Calculated properties

With ωB97X-D3(BJ), we obtain for the transition state of the gas-phase ligand exchange ReF6 + SiH(CH3)3 → ReHF5 + SiF(CH3)3 (doublet path) an imag. freq. (abs. value) of 164 cm-1, a Re–Si bond length (additional bond between the reactants) of 3.09 Å, a Mayer bond order of the extra rhenium–silicon bond connecting the two reactant fragments of 0.18, a sum of Hirshfeld charges on the atoms of the first reactant of -0.27 e and a net spin population (α − β) on the first reactant moiety of 1.00.

Calculations on the transition state of the gas-phase ligand exchange Ru(C2H5)Cp(CO)2 + Al(CH3)3 → Ru(C2H5)(CH3)(CO)2 + Al(CH3)2Cp (singlet path, step 1 of 2) with ωB97X-V yield an imag. freq. (abs. value) of 121 cm-1 and a sum of Hirshfeld charges on the atoms of the first reactant of 0.19 e.

With ωB97X-D3(BJ), we obtain for the transition state of the gas-phase silylation Cu(dmap)2 + SiH2Cl2 → Cu(SiHCl2)(dmap) + Hdmap (doublet path, step 1 of 2; Hdmap: 1-dimethylamino-2-propanol, dmap: 1-dimethylamino-2-propoxide) an imag. freq. (abs. value) of 1373 cm-1, a Cu–Cl bond length (additional bond between the reactants) of 2.97 Å, a Mayer bond order of the extra copper–chlorine bond connecting the two reactant fragments of 0.12, a sum of Hirshfeld charges on the atoms of the first reactant of 0.27 e and a net spin population (α − β) on the first reactant moiety of 1.00.

With ωB97X-D3(BJ), we obtain for the transition state of the gas-phase abstraction Mo((CH3)3CN)2Cl2 + H → Mo(CH3C(CH2)(CH3)N)((CH3)3CN)Cl2 + H2 (doublet path) an imag. freq. (abs. value) of 1328 cm-1, a sum of Hirshfeld charges on the atoms of the first reactant of 0.03 e and a net spin population (α − β) on the first reactant moiety of 0.62.